LiIn2PuI6 (space group R3) was studied in r2SCAN+U, where its volume equals 42.0 Å³ per atom.

Within r2SCAN, PtAu2 intermetallic (space group I4/mmm) is found to have an electrons per atom (filled shells, Pt 5d) of 9.1, a band centre from the Fermi level (filled shells, Pt 5d) of -2.54 eV, an electrons per atom (filled shells, Au 5d) of 9.7 and a band centre from the Fermi level (filled shells, Au 5d) of -4.24 eV.

Within r2SCAN shifted to the HSE06 gap, Tutton salt K2Zn(SeO4)2·6H2O is found to have a refractive index at long wavelengths of 1.55, an electronic permittivity of 2.39, a refractive index at 589 nm of 1.56, a birefringence at long wavelengths of 0.011, a birefringence at 589 nm of 0.011 and a Abbe number of 64. In the lab, it shows a size of the birefringence of 0.0214 (monoclinic Tutton's salt, single crystal, at 589 nm).

Within r2SCAN, Hf2FeIr intermetallic (space group Fm-3m) (remark: metallic, and in good metals electrons carry most of the heat) is found to have a bulk over shear modulus of 2.50, a longitudinal sound speed of 4.37 km/s, a transverse sound speed of 2.23 km/s, a mean sound speed of 2.50 km/s, a Debye temperature of 291 K and a minimum lattice thermal conductivity of 0.75 W/(m K).

Within r2SCAN+rVV10, GaSe2Te3Y6 (space group C2/m) is found to have a states at Fermi level with spin-orbit coupling of 0.39 per eV per atom.

Within r2SCAN+rVV10, wurtzite lithium iodide is found to have a gap slope with pressure of 160 meV/GPa, a computed gap slope with log volume of -2.73 eV, a computed least direct gap slope with log volume of -2.73 eV and a hydrostatic bulk modulus of 17.1 GPa. In the lab, LiI (Fm-3m) shows a bulk modulus of 16.83 GPa (Murnaghan equation fit, piston displacement).

the potassium sodium molybdenum oxide K2NaMoO4 (space group I-4) was studied in r2SCAN+U, where its distance to the next valence band of its spin equals 2.80 eV.

the hafnium vanadium silicide HfVSi (space group Pnma) was studied in r2SCAN, where its resistivity times mean free path along worst axis equals 27.9 ×10⁻¹⁶ Ω m².